Simulation summary

We ran r²SCAN on one impact of a neutral 25 eV Ar atom on Si$_3$N$_4$(0001) (β phase, NH$_2$ coverage: 6.0 nm⁻², NH coverage: 6.0 nm⁻²) (incident along the normal, on a line that passes 1.55 Å from H 0.1 Å above the top and 0.40 Å from H 0.8 Å below the top, slab at 0 K, at the moment of the greatest force on the projectile) (remark: not checked against measurements; one trajectory, not a mean) and found that its potential energy (relative to the slab at rest and the projectile far away) is 10.68 eV.

We ran r²SCAN on P substituting for Al at the coincidence interface of Al3Sc(111) with N-terminated WC-type TaN(0001) (substituting on the most open Al site, one solute atom per 0.87 nm², matched at 1:4 surface cells, rotated by 0°, TaN strained by -1.6% and -1.6%) (remark: not checked against measurements; an idealized interface, with no sites tried inside the TaN) and found that its segregation energy from a substitutional site in bulk Al3Sc (negative if bound) is -0.25 eV.

When the reaction Ti-O + H2 → Ti-H + H-O of one molecule with one Ti-O bond in amorphous SrTiO3 (at one 1.74 Å bond picked as typical, with the attacked Ti bonded to 5 O, and the leaving O to 1 Ti and 3 Sr at angles of 111°, 127° and 142° to the bond, at the transition state) is calculated with r²SCAN+rVV10 (remark: a learned potential made the glass; other bonds change too; reducing the cations instead may be far more favourable; the attacked bond doesn't fully break), the imaginary wavenumber with the rest of the glass held still is 949 cm-1, the distance from the attacked Ti to the leaving O is 1.88 Å, the distance from the attacked Ti to the molecule's attacking H is 2.07 Å, the distance from the molecule's attacking H to the transferred H is 1.07 Å and the distance from the leaving O to the transferred H is 1.18 Å.

When a surface O atom (bonded to 2 Hf, and to Ti of the adsorbate; 0.5 Å below the adsorbate-free surface's top heavy atom) beside intact adsorbed TiI4 on hydroxylated m-HfO$_2$($\bar{1}$11) slab with 2.3 singly coordinated and 2.3 bridge-bonded OH groups per nm² of surface (0.76 nm⁻² coverage) is calculated with HSE06 ΔSCF on r²SCAN+rVV10 geometries (remark: its lab check passed, but had no case like this; a bond of the surface opens), the core-level O 1s binding energy (from the vacuum level of the adsorbate-free surface, calibrated to one measured line) is 535.97 eV and the core-level O 1s binding-energy shift (relative to the substrate's own line) is 0.77 eV.